Calculated properties

Q: What does r2SCAN+rVV10 give for monoclinic (P21/c) Hf0.5Zr0.5O2 with Gd on 6.25% and Ge on 3.12% of cation sites and compensating vacancies on 1.56% of O sites (zero stress, one Zr15Hf14Gd2GeO63 special quasirandom structure (SQS))?
A: The average transverse effective charge Z*T of Gd is 3.98 e, the average transverse effective charge Z*T of Hf is 5.14 e, the average transverse effective charge Z*T of Zr is 5.23 e, the average transverse effective charge Z*T of Ge is 4.00 e and the average transverse effective charge Z*T of O is -2.58 e.